{"compound": "hexagonal-diamond germanium", "system": "substitutional Si impurity (SiGe), substitution level 1/36", "method": "AM05", "remark": "doubtful: it includes the strain energy of another functional's geometry", "substitution energy [eV]": 0.08}
{"compound": "MoRe3S4Te4", "space_group": "R3m", "system": "Al-for-Mo substitution (AlMo), substitution level 1/4", "method": "SevenNet-0 (machine-learned potential)", "substitution energy [eV]": 0.70}
{"compound": "FeB-type titanium monoboride", "system": "N-for-B substitution (NB), substitution level 1/16", "method": "PET-MAD-S 1.6 (machine-learned potential)", "substitution energy [eV]": -0.20}
{"compound": "Mg2Zn5O7", "space_group": "R3m", "system": "Al substituting for Mg (site 2 of 2), 1 in 6", "method": "PBE", "substitution energy [eV]": -0.19}